First-principles data

amorphous In2O3, O atom (bonded to 4 In; 3.66 Å from the defect) at an O vacancy holding two H (charge 0; as two H on metals; the missing O was bonded to 4 In; nearest metals In at 2.1 Å, In at 2.4 Å, In at 2.7 Å, In at 2.8 Å and In at 3.5 Å) by HSE06 on r2SCAN geometries (remark: such values missed their lab check; a learned potential made the glass; includes a lasting rearrangement of the glass) -> ¹⁷O quadrupole coupling constant (C_Q) -3.37 MHz